Calculated properties

Calculations on a (101) slab of BaScAs (P4/nmm, #129) (7.9 Å thin film) with r2SCAN+SOC yield an electron work function of 2.3 eV. With r2SCAN+SOC, we obtain for neutral Pt on the Te site in Ti₆PtTe₂ (P6̄2m, #189) (27-atom simulation cell, with respect to the elemental phases) (remark: doubtful: it includes the strain energy of another functional's geometry) an energy of formation of -0.1 eV.